{"formula": "FeMnSi", "sg": "No. 189", "case": "substitutional aluminum impurity at the iron site (Al_Fe), Al doping level: 16.7%", "xc": "DFT (PBEsol)", "electronic density of states near the Fermi level (within about 0.4 eV) [states/eV per atom]": 0.636, "DOS spin polarization near EF [%]": -10.04, "total spin magnetic moment of the cell [Bohr magnetons]": 23.57, "largest single-site spin moment (m_max) [Bohr magnetons]": 2.714}
{"formula": "Ga2InZr2", "sg": "No. 127", "xc": "vdW-DF3-opt1", "electronic density of states near the Fermi level (within about 0.4 eV) [states/eV per atom]": 0.488}